Computed values

[r2SCAN with semicore states] amorphous multicomponent oxide with In, Ga and Zn cations in a mole ratio of 1:4:1, Ga atom (bonded to 4 O at 1.81 to 1.87 Å) (the higher in coupling of 2 such), pristine, quenched model 5 (remark: such values missed their lab check; a learned potential made the glass): C_Q(⁷¹Ga) = 12.4 MHz
[r²SCAN] gallium zinc oxide (amorphous, 5 Ga per 1 Zn), Ga atom (bonded to 4 O; 3.59 Å from the defect) at an O vacancy holding two H (charge 0; as two H on metals; the missing O was bonded to 3 Ga; nearest metals Ga at 1.7 Å, Ga at 1.9 Å, Ga at 2.1 Å, Zn at 2.9 Å and Ga at 3.0 Å) (remark: such values missed their lab check; a learned potential made the glass): C_Q(⁷¹Ga) = 23.3 MHz, asymmetry parameter of the nuclear quadrupole interaction = 0.40
[r²SCAN] indium gallium oxide (amorphous, 1 In per 2 Ga), Ga atom (neighbours O at 1.81, 1.84, 1.85 and 1.85 Å; nearest metal In at 3.07 Å; 2.44 Å from the defect) at interstitial H (charge +1; as a hydroxyl; nearest metals Ga at 2.4 Å, In at 2.8 Å, Ga at 2.8 Å, In at 3.0 Å and Ga at 3.1 Å) (remark: such values missed their lab check; a learned potential made the glass): C_Q(⁷¹Ga) = -13.3 MHz, asymmetry parameter of the nuclear quadrupole interaction = 0.71
[r²SCAN] Ga2O3 in the amorphous phase, Ga atom (bonded to 5 O; 2.66 Å from the defect) at interstitial H (charge -1; as a hydroxyl; nearest metals Ga at 2.3 Å, Ga at 2.5 Å, Ga at 2.7 Å, Ga at 2.8 Å and Ga at 3.0 Å) (remark: such values missed their lab check; a learned potential made the glass; metals trap two of the electrons; includes a lasting rearrangement of the glass; the sign means little, as η is near 1): C_Q(⁷¹Ga) = 9.6 MHz, asymmetry parameter of the nuclear quadrupole interaction = 0.94
[r2SCAN with semicore states] amorphous In-Ga oxide (In:Ga = 1:5), Ga atom (bonded to 5 O at 1.88 to 2.00 Å) (the lower in coupling of 2 such), defect-free, quenched sample 4 (remark: such values missed their lab check; a learned potential made the glass): C_Q(⁷¹Ga) = -25.8 MHz
[r2SCAN with semicore states] gallium zinc oxide (amorphous, 2 Ga per 1 Zn), Ga atom (bonded to 5 O at 1.87 to 1.98 Å), pristine, quenched model 7 (remark: such values missed their lab check; a learned potential made the glass): C_Q(⁷¹Ga) = -8.2 MHz
[r²SCAN] amorphous Ga-Zn oxide (Ga:Zn = 1:1), Ga atom (bonded to 4 O; 3.46 Å from the defect) at an O vacancy (charge +2; the missing O was bonded to 2 Ga and 2 Zn; nearest metals Ga at 1.8 Å, Ga at 2.0 Å, Zn at 2.1 Å, Zn at 2.6 Å and Zn at 3.4 Å) (remark: such values missed their lab check; a learned potential made the glass): C_Q(⁷¹Ga) = 9.3 MHz, asymmetry parameter of the nuclear quadrupole interaction = 0.49